Computed values

Compound & Space group & Functional & D$_{calc}$ [g/cm³] & ΔE vs. competing phases [meV/atom] & E$_{coh}$ per atom [eV/atom] & DOS at the Fermi level [per eV per atom] \\
\hline
C$_{2}$CoFeLu$_{2}$ & P4$_{2}$/mcm & r2SCAN & 9.32 & 35 & 5.92 & 0.11 \\